Computed values

r2SCAN run on RhSc3C4 [No. 71], (112) surface finished: surface energy = 1.54 J/m²
r2SCAN+rVV10 run on Zn4P2S [No. 96], (101) surface finished: surface energy = 0.75 J/m²